Task: estimate the transition-state theory on PBEsol result for an isolated Mo adatom on Cu(111) with 25% Ta in the top layer (remark: not checked against measurements; the adatom is metastable, as it's lower once it enters or rearranges the surface; the adatom is partly embedded, or the surface buckles under it; functionals disagree on its spin; the added element's arrangement is assumed; the prefactor is assumed, and may be tenfold off).
Answer: rate per path of hopping in the easiest direction (25 °C) 1.4e+06 s⁻¹, rate per path of hopping in the easiest direction (100 °C) 3.7e+07 s⁻¹, rate per path of hopping in the easiest direction (250 °C) 1.7e+09 s⁻¹ and rate per path of hopping in the easiest direction (400 °C) 1.6e+10 s⁻¹

Q: What does transition-state theory on r²SCAN+rVV10 give for an isolated F adatom on Ir(111) (remark: this method missed its lab check on barriers)?
A: The rate per path of hopping in the easiest direction (25 °C) is 1.3e+08 s⁻¹, the rate per path of hopping in the easiest direction (100 °C) is 9.9e+08 s⁻¹, the rate per path of hopping in the easiest direction (250 °C) is 1e+10 s⁻¹ and the rate per path of hopping in the easiest direction (400 °C) is 3.9e+10 s⁻¹.

Q: What does transition-state theory on r²SCAN+rVV10 with RPBE's prefactor give for a single B adatom on Co(0001) (remark: this method missed its lab check on barriers; only a scale, as the barrier is under 3 kT)?
A: The rate per path of hopping in the easiest direction (400 °C) is 5.6e+11 s⁻¹.

Q: What does transition-state theory on RPBE with PBEsol's prefactor give for an isolated Mo adatom on Ta(110) with 25% Co in the top layer (remark: not checked against measurements; the adatom is metastable, as it's lower once it enters or rearranges the surface; the slab's magnetism may be an artefact; the added element's arrangement is assumed)?
A: The rate per path of hopping in the easiest direction (25 °C) is 7.2e-16 s⁻¹, the rate per path of hopping in the easiest direction (100 °C) is 2.8e-10 s⁻¹, the rate per path of hopping in the easiest direction (250 °C) is 0.00064 s⁻¹ and the rate per path of hopping in the easiest direction (400 °C) is 2.2 s⁻¹.

Q: What does transition-state theory on r²SCAN+rVV10 give for an isolated Ru adatom on Mo(110) with 25% Au in the top layer (remark: not checked against measurements; the added element's arrangement is assumed)?
A: The rate per path of hopping in the easiest direction (25 °C) is 4.8e-13 s⁻¹, the rate per path of hopping in the easiest direction (100 °C) is 4.3e-08 s⁻¹, the rate per path of hopping in the easiest direction (250 °C) is 0.019 s⁻¹ and the rate per path of hopping in the easiest direction (400 °C) is 25 s⁻¹.

Q: What does transition-state theory on r²SCAN+rVV10 with PBEsol's prefactor give for a Ru self-adatom on Ru(0001) with 25 at.% In in the outermost layer (remark: not checked against measurements; the slab's magnetism may be an artefact; the added element's arrangement is assumed)?
A: The rate per path of hopping in the easiest direction (25 °C) is 7.2e-09 s⁻¹, the rate per path of hopping in the easiest direction (100 °C) is 0.00010 s⁻¹, the rate per path of hopping in the easiest direction (250 °C) is 5.6 s⁻¹ and the rate per path of hopping in the easiest direction (400 °C) is 2400 s⁻¹.

Q: What does transition-state theory on HSE06//r²SCAN+rVV10 with r²SCAN+rVV10's prefactor give for a single Al_ad on bare, dimerized Si(100) (buckled, p(2×2)) (remark: the same calculation in r2SCAN+rVV10 missed its lab check on barriers; may depend on the cell and k-mesh)?
A: The rate per path of hopping in the easiest direction (25 °C) is 2.2e+09 s⁻¹, the rate per path of hopping in the easiest direction (100 °C) is 9.7e+09 s⁻¹, the rate per path of hopping in the easiest direction (250 °C) is 5.1e+10 s⁻¹ and the rate per path of hopping in the easiest direction (400 °C) is 1.3e+11 s⁻¹.

Q: What does transition-state theory on PBEsol give for a single Cu adatom on Rh(110) (remark: the same calculation in r2SCAN+rVV10 missed its lab check on barriers)?
A: The rate per path of hopping in the easiest direction (25 °C) is 2200 s⁻¹, the rate per path of hopping in the easiest direction (100 °C) is 150000 s⁻¹, the rate per path of hopping in the easiest direction (250 °C) is 1.8e+07 s⁻¹ and the rate per path of hopping in the easiest direction (400 °C) is 2.5e+08 s⁻¹.

Task: estimate the transition-state theory on r²SCAN+rVV10 result for an isolated C adatom on W(100) (remark: this method missed its lab check on barriers; the slab's magnetism may be an artefact).
Answer: rate per path of hopping in the easiest direction (25 °C) 4.3e-19 s⁻¹, rate per path of hopping in the easiest direction (100 °C) 8.8e-13 s⁻¹, rate per path of hopping in the easiest direction (250 °C) 1.4e-05 s⁻¹ and rate per path of hopping in the easiest direction (400 °C) 0.14 s⁻¹

Q: What does transition-state theory on r²SCAN+rVV10 give for a single Rh adatom on clean AlN(10-10) (remark: this method missed its lab check on barriers)?
A: The rate per path of hopping in the easiest direction (25 °C) is 330000 s⁻¹, the rate per path of hopping in the easiest direction (100 °C) is 7.7e+06 s⁻¹, the rate per path of hopping in the easiest direction (250 °C) is 2.8e+08 s⁻¹ and the rate per path of hopping in the easiest direction (400 °C) is 2.1e+09 s⁻¹.

Task: estimate the transition-state theory on HSE06//r²SCAN+rVV10 with r²SCAN+rVV10's prefactor result for a single N adatom on clean GaN(10-10) (remark: the same calculation in r2SCAN+rVV10 missed its lab check on barriers; the adatom is metastable, as it's lower once it enters or rearranges the surface).
Answer: rate per path of hopping in the easiest direction (25 °C) 2.9e-14 s⁻¹, rate per path of hopping in the easiest direction (100 °C) 7.4e-09 s⁻¹, rate per path of hopping in the easiest direction (250 °C) 0.011 s⁻¹ and rate per path of hopping in the easiest direction (400 °C) 31 s⁻¹

Task: estimate the transition-state theory on r²SCAN+rVV10 result for a single Cu adatom on TiN(111), with a full layer of O in the places of the next N, and H on one O in three (remark: this method missed its lab check on barriers; the adatom is only metastable, as it can react with the surface; an idealized termination; only a scale, as the barrier is under 3 kT).
Answer: rate per path of hopping in the easiest direction (250 °C) 4e+11 s⁻¹ and rate per path of hopping in the easiest direction (400 °C) 7.8e+11 s⁻¹